Calculated properties

compound & symmetry & case & experiment & theory & remark & result \\
\hline
HfMoCo2Si2 & Pmn2_1 & - & - & MACE-MPA-0 (machine-learned potential) & - & G_H 99.10 GPa; VRH-averaged elastic modulus E 258.6 GPa; isotropic Poisson ratio (VRH) 0.304; polycrystalline P-wave velocity 6.150 km/s; polycrystalline transverse sound velocity 3.261 km/s; Debye temperature (elastic) 457.7 K \\
ScGaN2 & Fd-3m & - & - & AM05 & - & ΔE vs. P4/mmm order -54.17 meV atom⁻¹ \\
YbSnWO6 & P4mm & - & - & PBE & - & ΔE_f -2.17 eV per atom \\
Sn2Se3Te & - & two-dimensional (2D) nanosheet & - & rSCAN & doubtful: it includes the strain energy of another functional's geometry & ΔE_f -0.31 eV per atom \\
MnPtPd2Fe4 & Pmmm & - & - & PBE & - & density of states at the Fermi level 0.834 states/eV per atom; spin polarization near the Fermi level -56.35 %; largest on-site spin moment 3.492 Bohr magnetons \\
K3Mo2OBr10 & I4/mmm & - & - & PBEsol & - & largest on-site spin moment 1.225 Bohr magnetons \\
L10 iron palladium & - & - & FePd (disordered fcc, Fm-3m): saturation moment per atom = 1.5 μB (298 K, atomically disordered) & LDA & - & net magnetic moment μ 1.55 Bohr magnetons per atom \\
GeSi2O6 & C222 & -0.8% uniaxial strain along [100] & - & MACE-MPA-0 (machine-learned potential) & - & average volume per atom 14.8 A^3/atom \\
CdTe (cadmium telluride) & Fm-3m & on the lattice of MnTe & unstrained CdTe (zincblende, F-43m): bulk modulus = 42 GPa & MACE-MPA-0 (machine-learned potential) & - & bulk elastic modulus 106 GPa \\
K2PO3F & Pnma & - & - & r2SCAN & doubtful & hole effective mass (harmonic mean over directions) 3.451 m₀ \\
TiVCo2Si2 & P2_1/m & +1% biaxial strain in the (001) plane & - & PBE & doubtful: the average over energy may be far from the value at the Fermi level itself, and can even change the other way & electronic DOS in a window of about ±0.4 eV centered on the Fermi energy 0.734 states/eV per atom \\
BaCaZr2O6 & P4/mmm & at 8 GPa & - & HSE06@PBE & - & theoretical direct band gap 5.506 eV \\
Lu2Zr2O7 pyrochlore & - & - & - & r2SCAN+D3(BJ)-ATM & - & ΔE_f -3.75 eV per atom \\
Na3As-type rubidium arsenide & P6_3/mmc & - & - & PBEsol+D3 & - & average volume per atom 40.5 A^3/atom \\
Mg6SeTe5 & Cmmm & +2.4% biaxial strain in the (001) plane & - & LDA & - & average volume per atom 25.9 A^3/atom \\
In2Sc3N5 & R-3m & on the lattice of Y2Sc3N5 & - & PBEsol & - & nearest-neighbor distance averaged over all atoms 2.304 angstrom; In-site bond length averaged over the 6 nearest neighbours 2.351 angstrom \\